Relaxed structures from a DFT study of B on Se's site in Zn4SeS3 (P-43m)

They can include metastable forms and reference structures, such as a clean host or a free molecule. Learned potentials proposed many of the starting structures, and made any amorphous part.

A periodic cell (BS36Se11Zn48, charge +5), relaxed in r2SCAN:
96
Lattice="5.4591 10.9182 5.4591 5.4591 5.4591 -10.9182 -5.4591 10.9182 -5.4591" pbc="T T T"
Zn 1.571 17.933 -14.596
S 0.028 13.67 -13.651
S 2.711 10.958 -13.62
Zn 1.391 14.981 -12.258
Zn 4.053 23.227 -12.264
Zn 4.073 17.765 -12.244
S -2.681 13.695 -10.963
S 2.712 8.23 -10.885
Se 0.005 10.96 -10.902
Se 5.423 10.991 -10.863
S 2.731 13.653 -10.922
Se 5.461 16.349 -10.909
Se 0.018 16.383 -10.902
S 2.727 19.099 -10.919
Zn 4.064 9.56 -9.503
Zn 1.467 12.316 -9.509
Zn -1.37 14.998 -9.519
Zn 4.055 14.973 -9.51
Zn 1.412 17.779 -9.505
Zn 6.793 17.783 -9.532
Zn 4.048 20.426 -9.532
Zn 6.804 23.219 -9.527
S 2.759 5.489 -8.184
S 0.033 8.164 -8.161
S 5.43 8.208 -8.175
S 2.753 10.926 -8.178
S 8.151 10.951 -8.155
S 0.049 13.681 -8.22
S 5.456 13.661 -8.184
S 2.726 16.372 -8.2
S 0.006 19.104 -8.204
S 5.453 19.117 -8.187
S 2.74 21.858 -8.225
S -2.981 11.148 -7.941
B -3.824 12.537 -7.094
Zn 9.133 17.953 -7.032
Zn 1.47 9.517 -6.869
Zn 6.79 14.993 -6.852
Zn 4.047 17.751 -6.906
Zn 1.416 20.444 -6.944
Zn 6.809 20.469 -6.884
Zn 4.061 23.213 -6.896
Zn 4.077 6.844 -6.792
Zn 6.862 9.528 -6.799
Zn -1.052 12.295 -6.845
Zn 4.084 12.33 -6.847
Zn 1.46 14.977 -6.85
S -2.989 13.377 -5.697
S 2.745 8.186 -5.463
Se 5.447 10.914 -5.464
S 2.744 13.646 -5.461
S 8.184 13.68 -5.491
Se -0.022 16.363 -5.504
Se 5.439 16.402 -5.46
S 2.684 19.081 -5.496
Se 0.047 5.466 -5.444
S -2.697 8.17 -5.423
Se 0.079 10.863 -5.412
Zn 4.384 20.064 -4.407
Zn 4.066 9.517 -4.062
Zn 1.469 12.323 -4.059
Zn 6.832 12.304 -4.092
Zn 4.056 14.974 -4.077
Zn 1.405 17.721 -4.091
Zn 6.853 17.725 -4.063
Zn 1.41 6.918 -4.049
Zn -1.351 9.513 -4.044
Zn 9.25 14.712 -3.801
Zn -1.081 15.308 -3.693
S 2.766 5.498 -2.762
S 5.474 13.662 -2.758
S -0.043 19.09 -2.763
S 0.016 8.204 -2.717
S -2.702 10.872 -2.711
S 2.74 10.913 -2.74
S 0 13.59 -2.723
S 2.721 16.362 -2.73
S 0.245 2.467 -2.475
Zn 1.57 20.05 -1.578
Zn 4.062 12.337 -1.484
Zn 1.39 4.394 -1.377
Zn -1.39 6.922 -1.402
Zn 4.065 6.92 -1.403
Zn 1.419 9.548 -1.4
Zn 1.391 14.947 -1.421
Zn 6.839 14.977 -1.434
Zn 4.079 17.724 -1.422
Se 5.412 10.875 -0.09
S 2.729 8.202 -0.005
S 2.712 13.602 -0.023
Se 0.005 16.352 -0.013
Zn 6.839 12.31 1.042
Zn 3.69 15.31 1.055
Zn 1.415 6.933 1.415
Zn 4.051 9.525 1.352
S 2.713 10.888 2.704

A periodic cell (BS18Se5Zn24, charge +4, atomic moments summing to 0.5 μB), relaxed in r2SCAN with forces of up to 0.11 eV/Å left:
48
Lattice="-5.4591 -5.4591 5.4591 -5.4591 5.4591 5.4591 -5.4591 0 -10.9182" pbc="T T T"
Zn -7.1 -1.641 -9.243
S -8.186 0.038 -8.18
Zn -9.407 3.877 -6.962
Zn -9.562 -1.171 -6.81
Zn -6.911 1.395 -6.766
S -8.487 -3.02 -5.686
Se -5.505 -0.034 -5.463
Se -10.981 0.057 -5.376
S -8.224 2.749 -5.404
Zn -9.493 1.394 -4.008
Zn -4.117 1.365 -4.046
Zn -9.333 -3.96 -3.768
Zn -6.592 -1.123 -3.701
S -10.948 -2.797 -2.687
S -2.776 -0.066 -2.733
S -8.234 0.001 -2.662
S -5.481 2.678 -2.717
S -10.875 2.768 -2.719
Zn -6.876 -4.096 -1.371
Zn -9.535 -1.432 -1.374
Zn -4.102 -1.411 -1.368
Zn -12.081 1.366 -1.369
Zn -6.88 1.431 -1.348
Zn -9.497 4.042 -1.314
S -8.24 -2.806 0.001
Se -5.47 -0.017 0.029
Se -10.887 -0.054 0.056
S -8.203 2.71 0.054
Zn -7.215 -1.142 1.117
Zn -12.294 -1.426 1.438
Zn -9.531 1.411 1.429
Zn -4.137 1.381 1.447
Zn -6.88 4.046 1.406
S -13.645 -0.071 2.767
S -8.224 -0.008 2.783
S -10.932 2.683 2.788
S -5.495 2.743 2.767
S -5.248 -2.994 2.982
Zn -7.136 -3.963 3.873
Zn -9.57 -1.438 4.028
Zn -6.876 1.383 4.041
Se -10.952 -0.068 5.437
S -8.153 2.771 5.434
S -8.241 -2.797 5.471
Zn -6.58 -1.756 6.563
Zn -9.545 1.387 6.602
S -8.424 0.238 8.414
B -9.527 1.381 9.489

A periodic cell (BS18Se5Zn24, charge +3), relaxed in r2SCAN with forces of up to 0.11 eV/Å left:
48
Lattice="-5.4591 -5.4591 5.4591 -5.4591 5.4591 5.4591 -5.4591 0 -10.9182" pbc="T T T"
Zn -7.021 -1.536 -9.221
S -8.182 0.04 -8.09
Zn -6.776 1.428 -6.774
S -8.204 -2.735 -5.491
Se -5.425 -0.001 -5.423
S -8.159 2.738 -5.4
Zn -12.255 -1.397 -4.1
Zn -6.872 -1.379 -4.086
Zn -9.508 1.372 -4.059
Zn -9.252 -3.82 -3.804
S -2.81 -0.171 -2.796
S -10.914 -2.721 -2.725
S -13.557 0.04 -2.727
S -8.187 -0.011 -2.749
S -10.89 2.734 -2.739
Zn -14.651 -1.536 -1.53
Zn -4.398 -1.333 -1.53
Zn -6.875 1.402 -1.452
Zn -6.892 -4.072 -1.382
Zn -9.479 -1.376 -1.375
Zn -9.542 4.075 -1.383
Zn -12.237 1.421 -1.333
S -8.243 2.663 -0.075
S -8.163 -2.728 0.022
Se -10.893 -0.019 0.008
Se -5.553 0.014 0.069
Zn -3.718 1.065 1.071
Zn -6.982 4.112 1.102
Zn -9.539 -3.974 1.388
Zn -12.255 -1.379 1.43
Zn -9.511 1.376 1.407
Zn -6.887 -1.455 1.495
S -13.657 -0.036 2.732
S -11.013 2.654 2.67
S -10.89 -2.725 2.766
S -8.168 0.03 2.765
S -5.524 -2.794 2.881
S -5.752 3.319 3.058
Zn -9.433 -1.455 4.051
Zn -4.117 -1.4 4.109
Zn -6.875 1.429 4.053
B -6.871 4.533 4.097
Zn -6.619 -4.343 4.358
S -7.925 3.291 5.168
S -8.066 -2.783 5.438
Se -10.852 0.005 5.396
Se -5.479 0.067 5.435
Zn -9.867 1.077 7.23

A periodic cell (BS36Se11Zn48, charge +3), relaxed in r2SCAN with forces of up to 0.11 eV/Å left:
96
Lattice="5.4591 10.9182 5.4591 5.4591 5.4591 -10.9182 -5.4591 10.9182 -5.4591" pbc="T T T"
Zn 1.665 18.036 -14.703
S 2.734 10.931 -13.635
S 0.019 13.669 -13.642
S 2.737 16.354 -13.632
Zn 4.062 12.34 -12.308
Zn 1.392 14.995 -12.261
Zn 4.092 17.759 -12.275
Zn 4.04 23.237 -12.334
Se 0.05 10.898 -10.93
Se 5.437 10.905 -10.93
S 2.717 13.649 -10.919
Se -0.001 16.384 -10.888
Se 5.487 16.359 -10.875
S 2.74 19.1 -10.918
Se 5.436 21.885 -10.933
Zn 4.04 9.512 -9.544
Zn 1.41 12.316 -9.505
Zn 6.822 12.303 -9.548
Zn -1.41 14.962 -9.528
Zn 4.014 14.983 -9.526
Zn 1.41 17.781 -9.508
Zn 6.816 17.879 -9.55
Zn 4.066 20.43 -9.55
Zn 6.862 23.216 -9.509
S 8.11 16.151 -8.255
S 5.451 8.2 -8.171
S 2.704 10.871 -8.199
S -2.681 10.98 -8.202
S 8.185 10.953 -8.189
S 5.351 13.563 -8.229
S 0.001 13.652 -8.197
S 2.724 16.392 -8.176
S 5.47 19.14 -8.176
S 2.769 21.825 -8.161
S 2.706 5.526 -8.131
Zn 6.533 15.002 -6.956
Zn 1.383 9.5 -6.855
Zn 3.951 12.297 -6.864
Zn 1.386 14.97 -6.882
B 9.478 15.456 -6.886
Zn 4.061 17.8 -6.9
Zn 1.373 20.414 -6.868
Zn 4.079 6.876 -6.79
Zn 6.893 9.529 -6.836
Zn -1.342 12.336 -6.834
Zn 6.947 20.394 -6.84
Zn 4.087 23.236 -6.81
Zn 9.795 17.502 -6.579
S 8.468 14.194 -5.753
Se 0.018 10.925 -5.452
Se 5.438 10.928 -5.494
S -2.723 13.658 -5.458
S 2.701 13.66 -5.451
Se -0.034 16.387 -5.472
S 8.284 19.006 -5.482
S 2.751 19.153 -5.462
S 2.724 24.55 -5.457
Se -0.02 5.439 -5.401
S -2.729 8.209 -5.433
S 2.718 8.194 -5.446
Se 5.409 16.424 -5.43
Zn 1.733 17.459 -4.377
Zn -1.35 9.538 -4.057
Zn 4.035 9.512 -4.065
Zn 4.041 14.959 -4.074
Zn 6.878 17.815 -4.08
Zn 4.119 20.457 -4.055
Zn 1.406 6.858 -4.043
Zn 1.402 12.32 -4.042
Zn -1.377 14.984 -4.019
Zn 9.347 14.879 -3.762
Zn 6.536 12.008 -3.717
S 2.708 5.414 -2.746
S -0.009 8.189 -2.735
S 5.455 8.194 -2.745
S 2.733 10.929 -2.728
S -0.006 13.639 -2.709
S 5.444 13.696 -2.698
S 2.739 16.362 -2.683
S 5.453 19.092 -2.724
S -0.309 19.659 -2.439
Zn 1.688 20.33 -1.566
Zn 4.039 6.834 -1.493
Zn 1.363 4.055 -1.408
Zn 1.375 9.529 -1.437
Zn 4.008 12.34 -1.392
Zn 1.36 14.961 -1.374
Zn 4.096 17.771 -1.37
Zn 6.854 14.999 -1.333
S 2.674 8.108 -0.101
Se 5.479 10.966 -0.043
S 2.737 13.677 0.024
Zn 3.948 9.546 1.082
Zn 6.832 12.352 1.428
Zn 4.07 14.936 1.497
S 5.431 13.547 2.832

A periodic cell (BS18Se5Zn24, charge +4, atomic moments summing to 0.5 μB), relaxed in r2SCAN with forces of up to 0.11 eV/Å left:
48
Lattice="-5.4591 -5.4591 5.4591 -5.4591 5.4591 5.4591 -5.4591 0 -10.9182" pbc="T T T"
S -8.143 0.011 -8.131
Zn -9.51 -1.383 -6.785
Zn -6.796 1.402 -6.785
S -8.178 -2.732 -5.472
Se -10.88 0.014 -5.419
Se -5.441 -0.033 -5.419
S -8.149 2.725 -5.392
Zn -12.239 -1.378 -4.034
Zn -6.883 -1.376 -4.036
Zn -9.486 1.393 -4.026
Zn -9.271 -3.805 -3.814
Zn -12.436 3.883 -3.803
S -10.923 -2.736 -2.705
S -13.576 0.02 -2.671
S -8.182 0.004 -2.722
S -10.864 2.734 -2.714
S -2.534 -0.206 -2.506
Zn -14.686 -1.58 -1.512
Zn -6.873 -4.049 -1.419
Zn -9.501 -1.355 -1.398
Zn -4.36 -1.377 -1.388
Zn -6.909 1.429 -1.429
Zn -9.51 4.095 -1.383
Zn -12.227 1.425 -1.32
S -8.152 -2.713 -0.011
Se -10.879 -0.006 0.018
S -8.222 2.723 -0.019
Se -5.538 0.068 0.064
Zn -9.795 -3.74 1.137
Zn -3.744 1.094 1.128
Zn -6.855 4.085 1.143
Zn -6.885 -1.405 1.42
Zn -12.288 -1.337 1.415
Zn -9.513 1.408 1.406
S -13.657 -0.003 2.732
S -8.197 -0.012 2.725
S -10.956 2.708 2.696
S -10.932 -2.698 2.776
S -5.43 -2.706 2.769
S -5.701 3.06 3.019
Zn -6.988 -3.859 3.943
Zn -9.492 -1.406 4.041
Zn -6.858 1.21 4.08
B -6.919 4.113 4.054
S -7.966 3.026 5.234
Se -10.856 0.047 5.402
S -8.148 -2.698 5.503
Zn -9.785 1.085 7.189

A periodic cell (BS36Se11Zn48, charge +4, atomic moments summing to 0.5 μB), relaxed in r2SCAN:
96
Lattice="5.4591 10.9182 5.4591 5.4591 5.4591 -10.9182 -5.4591 10.9182 -5.4591" pbc="T T T"
S 0.031 13.663 -13.644
Zn 1.397 15.003 -12.266
Zn 4.053 23.023 -12.32
S 2.735 8.191 -10.888
Se 0.021 10.933 -10.908
S -2.712 13.662 -10.912
S 2.72 13.657 -10.921
Se -0.002 16.393 -10.904
S 2.742 19.095 -10.93
Zn 6.557 18.086 -9.817
Zn 4.075 9.568 -9.517
Zn 1.415 12.332 -9.502
Zn -1.388 14.996 -9.506
Zn 3.992 14.993 -9.512
Zn 1.397 17.793 -9.524
Zn 4.028 20.431 -9.532
S 2.729 5.499 -8.176
S 0.005 8.205 -8.173
S 5.443 8.198 -8.187
S 2.73 10.915 -8.191
S -2.711 10.96 -8.19
S 5.409 13.633 -8.23
S -0.004 13.655 -8.193
S 2.707 16.4 -8.18
S 5.453 19.149 -8.161
S 2.765 21.841 -8.161
S 8.378 16.171 -7.986
Zn 9.371 18.004 -7
Zn 1.416 9.531 -6.854
Zn 3.999 12.342 -6.869
Zn 1.377 14.976 -6.876
Zn 6.562 15.006 -6.866
B 9.463 15.03 -6.888
Zn 4.034 17.797 -6.902
Zn 1.386 20.415 -6.878
Zn 6.884 20.482 -6.851
Zn 4.077 6.87 -6.812
Zn 6.879 9.51 -6.841
Zn -1.346 12.329 -6.842
Zn 4.084 23.252 -6.816
S 8.418 13.944 -5.707
S 2.73 8.196 -5.464
Se 0.02 10.928 -5.464
Se 5.452 10.94 -5.515
S -2.727 13.655 -5.482
S 2.71 13.671 -5.461
Se -0.046 16.397 -5.476
S 2.75 19.156 -5.465
Se 0.008 5.474 -5.438
S -2.722 8.202 -5.428
Se 5.398 16.444 -5.418
Zn 1.718 17.477 -4.371
Zn 1.418 6.872 -4.05
Zn -1.345 9.544 -4.065
Zn 4.049 9.524 -4.093
Zn 1.402 12.327 -4.069
Zn -1.375 14.968 -4.054
Zn 4.043 14.952 -4.068
Zn 4.11 20.457 -4.051
Zn 6.841 17.799 -4.039
Zn -3.796 12.589 -3.799
Zn 9.347 14.82 -3.787
Zn 6.55 12.019 -3.745
S 5.458 8.212 -2.757
S 2.743 10.937 -2.753
S 0.029 2.726 -2.721
S -2.717 5.48 -2.721
S 2.732 5.457 -2.734
S 0 8.197 -2.743
S -2.739 10.894 -2.741
S -0.004 13.637 -2.728
S 5.458 13.695 -2.703
S 2.754 16.377 -2.695
S -0.257 19.418 -2.47
Zn 1.678 20.284 -1.568
Zn 4.051 6.885 -1.465
Zn 1.405 9.533 -1.469
Zn 1.404 4.108 -1.39
Zn -1.398 6.903 -1.401
Zn -1.392 12.292 -1.404
Zn 4.023 12.332 -1.42
Zn 1.386 14.968 -1.427
Zn 4.101 17.791 -1.38
Zn 6.871 14.999 -1.346
S 2.693 8.177 -0.051
Se 5.493 10.978 -0.052
Se -0.015 5.476 -0.021
Se -0.001 10.87 -0.003
S 2.757 13.685 -0.005
Se 0.03 16.355 0.031
Zn 4.046 9.543 1.123
Zn 1.373 6.865 1.366
Zn 6.88 12.339 1.381
Zn 4.071 15.017 1.422
Zn 1.414 17.768 1.413
S 2.696 5.448 2.687

A periodic cell (BS18Se5Zn24, charge +5), relaxed in HSE06 with forces of up to 0.20 eV/Å left:
48
Lattice="-5.4591 -5.4591 5.4591 -5.4591 5.4591 5.4591 -5.4591 0 -10.9182" pbc="T T T"
Zn -6.953 -1.568 -9.146
S -8.156 0.019 -8.112
Zn -9.503 -1.386 -6.766
Zn -6.774 1.389 -6.772
S -8.182 -2.743 -5.47
Se -10.86 0.011 -5.387
Se -5.436 -0.048 -5.41
S -8.128 2.698 -5.371
Zn -12.221 -1.386 -4.008
Zn -6.89 -1.385 -4.042
Zn -9.465 1.386 -4.005
Zn -9.272 -3.807 -3.802
S -10.922 -2.744 -2.685
S -13.569 0.027 -2.675
S -8.174 -0.014 -2.716
S -10.851 2.699 -2.688
S -2.476 -0.203 -2.469
Zn -14.592 -1.566 -1.469
Zn -6.927 1.443 -1.453
Zn -6.905 -4.029 -1.441
Zn -9.499 -1.353 -1.393
Zn -4.418 -1.356 -1.393
Zn -9.501 4.089 -1.378
Zn -12.219 1.411 -1.284
S -8.154 -2.708 -0.013
Se -10.866 -0.011 0.049
S -8.217 2.722 -0.016
Se -5.572 0.097 0.052
Zn -9.826 -3.713 1.106
Zn -3.721 1.07 1.1
Zn -6.833 4.097 1.071
Zn -6.907 -1.388 1.393
Zn -12.285 -1.339 1.437
Zn -9.514 1.424 1.408
S -5.412 -2.659 2.735
S -13.662 -0.018 2.736
S -8.205 -0.009 2.716
S -10.958 2.71 2.694
S -10.932 -2.7 2.779
S -5.68 3.052 3.018
Zn -7.021 -3.683 3.901
B -7.077 3.882 3.853
Zn -9.509 -1.393 4.021
Zn -6.845 1.139 4.089
S -7.93 3.047 5.236
Se -10.855 0.088 5.36
S -8.171 -2.655 5.523
Zn -9.812 1.069 7.209

A periodic cell (BS18Se5Zn24, charge +4, net moment 1 μB), relaxed in HSE06 with forces of up to 0.13 eV/Å left:
48
Lattice="-5.4591 -5.4591 5.4591 -5.4591 5.4591 5.4591 -5.4591 0 -10.9182" pbc="T T T"
Zn -6.844 -1.318 -9.523
B -6.959 1.15 -9.41
Zn -9.713 -1.697 -6.615
Zn -6.865 1.359 -6.549
S -8.099 -2.804 -5.486
Se -5.393 -0.081 -5.436
S -8.23 2.787 -5.419
Zn -12.242 -1.331 -4.116
Zn -6.776 -1.446 -4.031
Zn -9.528 1.406 -4.031
Zn -9.144 -3.981 -3.867
S -11.154 -3.21 -3.033
S -2.725 -0.085 -2.816
S -13.566 0.004 -2.774
S -8.141 -0.006 -2.81
S -5.42 2.682 -2.796
S -10.903 2.817 -2.816
Zn -12.195 1.407 -1.488
Zn -6.844 1.418 -1.458
Zn -4.032 -1.436 -1.437
Zn -9.482 4.032 -1.428
Zn -9.121 -1.125 -1.116
Se -5.498 -0.065 -0.101
S -8.16 2.71 -0.068
S -8.11 -2.804 -0.006
Se -10.883 -0.001 -0.042
Zn -9.471 1.429 1.345
Zn -6.859 4.036 1.286
Zn -9.491 -4.089 1.354
Zn -12.242 -1.412 1.361
Zn -6.805 -1.445 1.37
Zn -4.369 1.357 1.384
S -5.379 -2.809 2.679
S -8.101 0.008 2.655
S -2.688 0.206 2.68
S -10.858 2.684 2.717
S -5.504 2.785 2.746
S -13.526 -0.081 2.766
Zn -7.003 -3.99 3.714
Zn -9.762 -1.111 3.679
Zn -12.203 1.376 4.067
Zn -6.877 1.414 4.055
Se -5.412 0.035 5.41
S -8.089 2.822 5.447
Se -10.822 -0.025 5.476
S -7.868 -3.206 5.706
Zn -9.379 1.408 6.765
Zn -9.24 -1.628 9.224

A periodic cell (BS18Se5Zn24, charge +3), relaxed in HSE06 with forces of up to 0.14 eV/Å left:
48
Lattice="-5.4591 -5.4591 5.4591 -5.4591 5.4591 5.4591 -5.4591 0 -10.9182" pbc="T T T"
Zn -6.791 1.273 -7.023
S -8.17 -2.667 -5.563
S -8.1 2.593 -5.594
Se -5.423 0.008 -5.485
Zn -9.335 1.218 -4.183
Zn -6.819 -1.389 -4.09
Zn -9.382 -3.774 -4.02
B -10.453 4.104 -3.655
S -10.931 -2.703 -2.788
S -8.124 -0.061 -2.725
S -2.731 0.017 -2.74
S -10.556 2.575 -2.615
Zn -14.695 -1.65 -1.668
Zn -9.542 -1.361 -1.421
Zn -4.066 -1.369 -1.429
Zn -12.363 1.374 -1.423
Zn -6.832 1.389 -1.427
Zn -6.555 -3.663 -1.094
Zn -9.393 3.963 -1.084
S -8.243 -2.676 0.015
Se -10.93 0.05 -0.016
Se -5.471 -0.008 -0.033
S -8.036 2.665 0.12
Zn -1.435 -1.187 1.112
Zn -12.252 -1.54 1.22
Zn -9.547 -4.041 1.401
Zn -6.863 -1.344 1.398
Zn -9.465 1.352 1.424
Zn -4.132 1.41 1.356
Zn -6.808 4.128 1.437
S -14.331 -0.449 2.163
S -2.756 0.008 2.605
S -10.946 -2.708 2.711
S -5.44 -2.732 2.697
S -10.88 2.743 2.661
S -5.463 2.765 2.738
S -8.162 -0.004 2.757
Zn -7.121 -3.76 3.799
Zn -9.533 -1.376 4.012
Zn -4.078 -1.337 3.968
Zn -6.864 1.433 4.054
Se -10.907 0.011 5.432
Se -5.45 0.024 5.406
S -8.181 2.778 5.406
S -8.217 -2.699 5.47
Zn -6.835 -1.353 6.784
Zn -9.502 1.436 6.802
S -8.19 0.031 8.139

A periodic cell (BS18Se5Zn24, charge +2, net moment 1 μB), relaxed in HSE06 with forces of up to 0.18 eV/Å left:
48
Lattice="-5.4591 -5.4591 5.4591 -5.4591 5.4591 5.4591 -5.4591 0 -10.9182" pbc="T T T"
Zn -6.952 1.197 -6.845
Zn -9.643 -1.553 -6.73
S -8.101 -2.756 -5.472
Se -5.376 0.001 -5.492
S -8.127 2.707 -5.472
Se -10.939 -0.012 -5.386
Zn -6.761 -1.391 -4.086
Zn -9.569 1.479 -4.044
Zn -9.137 -3.998 -3.913
S -11.27 -3.361 -3.357
S -10.973 2.959 -2.942
S -8.115 0.053 -2.819
S -2.691 -0.056 -2.744
S -13.637 0.078 -2.651
Zn -14.718 -1.634 -1.619
Zn -12.167 1.554 -1.526
Zn -9.52 4.005 -1.46
Zn -4.039 -1.424 -1.41
Zn -6.797 1.426 -1.417
Zn -9.061 -1.089 -1.117
Se -10.871 0.033 -0.09
S -8.083 -2.81 -0.029
Se -5.48 -0.04 -0.011
S -8.173 2.713 -0.044
Zn -1.574 -0.885 1.147
Zn -12.191 -1.428 1.337
Zn -6.863 4.05 1.333
Zn -9.447 -4.082 1.393
Zn -6.794 -1.479 1.435
Zn -9.457 1.384 1.4
Zn -4.27 1.298 1.586
S -10.839 -2.761 2.696
S -13.509 -0.097 2.743
S -8.117 -0.04 2.731
S -10.864 2.712 2.701
S -5.464 -2.857 2.773
S -5.542 2.786 2.834
S -2.965 -0.106 2.887
Zn -6.616 -4.413 4.042
Zn -9.456 -1.445 3.982
Zn -12.15 1.329 4.053
Zn -6.889 1.388 4.148
Se -10.773 -0.072 5.482
S -8.131 2.82 5.488
S -8.197 -2.935 5.719
B -6.71 -4.193 6.109
Zn -9.456 1.467 6.836
Zn -6.958 -1.294 6.873

A periodic cell (BS18Se5Zn24, charge +1, net moment 2 μB), relaxed in HSE06 with forces of up to 0.11 eV/Å left:
48
Lattice="-5.4591 -5.4591 5.4591 -5.4591 5.4591 5.4591 -5.4591 0 -10.9182" pbc="T T T"
Zn -6.951 1.231 -6.876
S -8.09 -2.746 -5.529
Se -5.391 0.017 -5.489
S -8.161 2.712 -5.488
Se -10.938 -0.024 -5.43
B -11.35 -4.625 -4.615
Zn -9.225 -4.314 -4.321
Zn -6.774 -1.416 -4.101
Zn -9.545 1.41 -4.073
S -11.242 -3.297 -3.29
S -10.894 2.851 -2.86
S -8.115 0.024 -2.802
S -13.62 0.024 -2.736
S -2.672 0.007 -2.627
Zn -12.206 1.482 -1.532
Zn -6.796 -4.046 -1.434
Zn -4.031 -1.405 -1.366
Zn -6.815 1.431 -1.391
Zn -9.481 4.052 -1.444
Zn -9.123 -1.124 -1.136
Se -10.895 0.024 -0.065
S -8.132 -2.78 0.027
Se -5.51 -0.048 0.018
S -8.157 2.76 -0.007
Zn -1.336 -1.084 1.298
Zn -12.233 -1.444 1.353
Zn -9.474 1.419 1.39
Zn -4.163 1.388 1.426
Zn -6.866 4.122 1.412
Zn -9.466 -4.095 1.462
Zn -6.819 -1.47 1.513
S -10.892 -2.744 2.702
S -13.534 -0.056 2.702
S -8.178 0.005 2.736
S -10.87 2.74 2.714
S -2.909 -0.067 2.766
S -5.516 2.765 2.789
S -5.515 -2.867 2.851
Zn -9.572 -1.35 4.021
Zn -4.14 -1.495 4.092
Zn -6.895 1.403 4.133
Zn -6.814 -4.191 4.382
S -8.376 -2.731 5.432
Se -10.902 0.048 5.479
S -8.121 2.813 5.529
Zn -6.998 -1.423 6.731
Zn -9.513 1.476 6.87
Zn -9.299 -1.593 9.297

A periodic cell (BS18Se5Zn24, net moment 1 μB), relaxed in HSE06 with forces of up to 0.10 eV/Å left:
48
Lattice="-5.4591 -5.4591 5.4591 -5.4591 5.4591 5.4591 -5.4591 0 -10.9182" pbc="T T T"
Zn -6.878 1.38 -6.87
S -8.17 -2.743 -5.534
Se -5.436 0.007 -5.481
S -8.163 2.749 -5.502
Zn -6.847 -1.384 -4.094
Zn -9.517 1.458 -4.096
Zn -9.273 -3.908 -3.923
S -10.946 2.841 -2.859
S -10.912 -2.781 -2.795
S -13.593 0.01 -2.766
S -8.196 0 -2.768
S -2.741 -0.031 -2.717
S -5.447 2.718 -2.73
Zn -12.245 1.438 -1.519
Zn -6.833 -4.079 -1.388
Zn -9.509 -1.408 -1.427
Zn -4.095 -1.417 -1.4
Zn -6.858 1.373 -1.402
Zn -9.547 4.023 -1.428
Zn -14.971 -1.148 -1.257
Se -10.905 0.015 -0.052
S -8.183 -2.738 -0.016
Se -5.473 -0.008 0.033
S -8.187 2.73 -0.021
Zn -1.428 -1.116 1.187
Zn -12.267 -1.435 1.345
Zn -9.498 -4.064 1.408
Zn -6.843 -1.449 1.442
Zn -9.505 1.389 1.383
Zn -6.856 4.043 1.409
Zn -4.112 1.454 1.453
S -13.62 -0.048 2.704
S -8.184 -0.006 2.725
S -2.769 0.011 2.729
S -10.938 2.715 2.701
S -5.509 -2.835 2.81
S -5.457 2.801 2.797
Zn -4.112 -1.412 4.017
Zn -9.502 -1.409 4.061
Zn -6.867 1.43 4.056
Zn -6.869 -4.261 4.261
B -5.621 5.165 5.187
Se -5.447 0.017 5.441
S -8.201 -2.755 5.476
Se -10.904 -0.011 5.466
S -8.205 2.749 5.459
Zn -6.855 -1.395 6.807
Zn -9.516 1.415 6.883

A periodic cell (BS18Se5Zn24, charge -1, net moment 2 μB), relaxed in HSE06:
48
Lattice="-5.4591 -5.4591 5.4591 -5.4591 5.4591 5.4591 -5.4591 0 -10.9182" pbc="T T T"
Zn -6.858 1.405 -6.924
S -8.177 -2.753 -5.51
Se -5.468 -0.007 -5.485
S -8.164 2.727 -5.486
Zn -9.53 -4.342 -4.365
Zn -6.885 -1.414 -4.095
Zn -9.535 1.433 -4.089
Zn -12.309 -1.439 -4.048
S -10.952 2.833 -2.865
S -10.864 -2.845 -2.85
S -8.206 -0.008 -2.753
S -13.62 0.003 -2.737
S -2.767 -0.026 -2.713
S -5.455 2.709 -2.724
Zn -9.549 -1.468 -1.474
Zn -12.272 1.468 -1.502
Zn -9.538 4.045 -1.456
Zn -6.879 -4.083 -1.414
Zn -4.105 -1.422 -1.398
Zn -6.874 1.371 -1.39
Zn -14.974 -1.098 -1.12
Se -10.914 -0.01 -0.068
S -8.199 -2.739 -0.009
Se -5.485 -0.01 0.049
S -8.199 2.734 -0.009
Zn -1.422 -1.1 1.107
Zn -9.52 -4.083 1.396
Zn -12.294 -1.422 1.379
Zn -9.525 1.371 1.372
Zn -6.86 4.045 1.439
Zn -6.85 -1.468 1.457
Zn -4.128 1.468 1.485
S -13.633 -0.026 2.694
S -8.193 -0.008 2.734
S -2.779 0.002 2.718
S -10.943 2.708 2.704
S -5.534 -2.846 2.832
S -5.448 2.832 2.846
Zn -4.092 -1.44 4.03
Zn -9.515 -1.413 4.077
Zn -6.865 1.434 4.071
Zn -6.873 -4.341 4.351
Se -5.47 -0.01 5.45
B -5.471 5.441 5.447
S -8.223 -2.751 5.492
Se -10.932 -0.006 5.466
S -8.234 2.729 5.467
Zn -9.541 1.407 6.906

A periodic cell (BS18Se5Zn24, charge -3), relaxed in HSE06:
48
Lattice="-5.4591 -5.4591 5.4591 -5.4591 5.4591 5.4591 -5.4591 0 -10.9182" pbc="T T T"
Zn -6.881 1.42 -6.904
Zn -9.769 4.311 -6.601
Se -5.447 0.009 -5.485
S -8.177 2.711 -5.467
S -8.19 -2.714 -5.45
Zn -9.8 -4.284 -4.326
Zn -6.863 -1.403 -4.103
Zn -9.529 1.436 -4.07
S -10.907 -2.712 -2.731
S -5.461 -2.724 -2.73
S -13.646 -0.007 -2.725
S -8.181 -0.005 -2.732
S -2.735 0.012 -2.744
S -10.926 2.708 -2.72
Zn -9.521 4.049 -1.455
Zn -6.873 -4.08 -1.404
Zn -9.552 -1.399 -1.413
Zn -4.004 -1.408 -1.406
Zn -12.357 1.422 -1.418
Zn -6.851 1.397 -1.404
S -8.188 -2.709 -0.002
Se -10.932 0.003 0.016
Se -5.443 0.005 -0.021
S -8.186 2.727 -0.003
Zn -1.151 -1.141 1.139
Zn -9.505 -4.079 1.4
Zn -12.374 -1.406 1.401
Zn -6.821 -1.399 1.41
Zn -9.524 1.397 1.398
Zn -4.02 1.423 1.415
Zn -6.853 4.051 1.45
S -10.913 -2.722 2.724
S -5.469 -2.714 2.725
S -13.642 0.012 2.739
S -8.195 -0.005 2.725
S -2.73 -0.007 2.722
S -5.449 2.709 2.717
Zn -4.038 -1.399 4.034
Zn -9.512 -1.403 4.099
Zn -6.847 1.434 4.066
Zn -6.588 -4.294 4.325
S -8.186 -2.717 5.445
Se -10.929 0.01 5.478
Se -5.457 -0.004 5.458
S -8.199 2.71 5.46
B -5.457 5.454 5.457
Zn -6.881 -1.397 6.879
Zn -9.494 1.421 6.901
